{"formula": "(11-20) N₄TiVZr₂ surface", "sg": "R3m", "case": "thickness t = 6.2 Å", "xc": "HSE03", "work function φ [eV]": 2.94}
{"formula": "BaTiO3", "sg": "C2221", "case": "Gd substituting for Ba (site 1 of 2), 1 in 6", "xc": "HSE06", "computed largest spacing between adjacent energy levels near the Fermi level [eV]": 3.173, "computed energy of the lowest unoccupied state relative to the highest occupied state [eV]": 0.000, "measured": "BaTiO3 (P4mm): band gap = 3.3 eV (n-type)"}
{"formula": "Ba3W2O9", "sg": "R-3c", "case": "Rb substituting for Ba, 1 in 6", "xc": "HSE06", "computed largest spacing between adjacent energy levels near the Fermi level [eV]": 3.128, "computed energy of the lowest unoccupied state relative to the highest occupied state [eV]": 2.111, "net spin magnetization integrated over the cell [μB]": 1, "largest on-site spin moment [μB]": 0.784}
{"formula": "ordered Cu₂ZnSn₀.₅Ge₀.₅Se₄", "sg": "Amm2", "xc": "HSE12", "remark": "doubtful: it includes the strain energy of another functional's geometry", "mixing energy relative to Cu₂ZnSnSe₄ and Cu₂ZnGeSe₄ in the I-42m structure [meV atom⁻¹]": 4.100}
{"formula": "NbAu2", "sg": "P6/mmm", "case": "Y substituting for Nb, 1 in 9", "xc": "HSEsol", "electronic density of states near the Fermi level (within about 0.4 eV) [states/eV per atom]": 0.240}
{"formula": "(0001) InMg₂Ru surface", "sg": "P6₃/mmc", "case": "thickness t = 12.5 Å", "xc": "HSE06", "electronic density of states near the Fermi level (within about 0.2 eV) [states/eV per atom]": 0.584}
{"formula": "CaFeIrP₂", "sg": "I-4m2", "xc": "r2SCAN", "electronic density of states near the Fermi level (within about 0.4 eV) [states/eV per atom]": 0.353}
{"formula": "B₄CeNi", "sg": "I4/mmm", "case": "barium replacing cerium (21-fold site), on 1 of 4 sublattice sites", "xc": "HSE06", "remark": "doubtful: it includes the strain energy of another functional's geometry", "ΔE_sub [eV]": 3.58}
{"formula": "(110) IrMg₂Nb surface", "sg": "F-43m", "case": "thickness t = 13.5 Å", "xc": "PBEsol", "surface formation energy [J/m²]": 1.76}
{"formula": "(001) Ag₆Al surface", "sg": "C2/m", "case": "thickness t = 18.8 Å", "xc": "r2SCAN", "⟨dNN⟩ [Å]": 2.792, "separation of the film's two opposite outermost atomic planes [Å]": 17.76, "closest atom–atom distance [Å]": 2.682}
{"formula": "In₄Ir₂Y₅", "sg": "Pbam", "case": "neutral indium on the iridium site, cell size N_atoms = 44", "xc": "r2SCAN", "electronic density of states near the Fermi level (within about 0.4 eV) [states/eV per atom]": 0.506}
{"formula": "PtPd5", "sg": "C2/m", "case": "(010) surface, 8.2 Å film", "xc": "HSE06", "electronic density of states near the Fermi level (within about 0.2 eV) [states/eV per atom]": 1.167}
{"formula": "orthorhombic palladium disulfide", "sg": "Pbca", "case": "sheet, 2-layer stack", "xc": "r2SCAN+rVV10", "conduction band minimum below the vacuum level [eV]": 4.50}
{"formula": "(100) Cr₂F₈MnZn surface", "sg": "C2/m", "case": "thickness t = 10.2 Å", "xc": "vdW-DF2", "remark": "not the ground state; doubtful: it includes the strain energy of another functional's geometry", "surface formation energy [J/m²]": 0.56}
{"formula": "Ni₂Si₃V", "sg": "R3m", "case": "arsenic replacing silicon (site 2 of 3), on 1 of 12 sublattice sites", "xc": "r2SCAN+SOC", "ΔE_sub [eV]": 0.81}
{"formula": "ordered In₀.₇₅Ga₀.₂₅P₀.₇₅Sb₀.₂₅", "sg": "Amm2", "xc": "mBEEF", "hole effective mass (harmonic mean over directions) [m₀]": 0.126}